First-principles data

Within DFT (PBE), tetragonal Dy-Tl compound DyTl (space group P4/mmm, #123) is found to have a density ρ of 11.19 g cm⁻³, an E_hull (compound itself excluded from the hull) of -20 meV/atom and a density of states at the Fermi energy of 0.77 per eV per atom.

Within DFT (r2SCAN), trigonal CsMnPO4 (space group P-3, #147) is found to have a mean atomic volume of 17.4 Å³/atom.

orthorhombic VF4 (vanadium fluoride) (space group Cmme, #67) was studied in r2SCAN+U+rVV10 fit to orders, where its magnon bandwidth from energy mapping equals 46 meV, its θCW (fit to energies of magnetic configurations) equals -93 K and its magnon velocity from energy mapping equals 19.2 km/s.

Within DFT (r2SCAN), orthorhombic Ce-Pt-In compound CePtIn2 (space group Cmcm, #63) is found to have a largest site-resolved magnetic moment of 1.06 Bohr magnetons, a magnetization of 0.16 T, an absolute value of the spin polarization at EF of 14 % and a ferromagnetic stabilization energy relative to the lowest competing magnetic order of 6 meV per magnetic atom.